Q: What does PBEsol give for FrBe2BO3F2 (R32, no. 155) ((0001) biaxial strain, ε = +1%)?
A: The total (electronic + ionic) dielectric constant is 6.

Q: What does PBEsol give for HgSe (P4_2/mnm, no. 136)?
A: The enthalpy of formation is -0.2 eV atom⁻¹.
Experiment gives HgSe (sphalerite, F-43m) a formation enthalpy of -58.6 kJ/mol.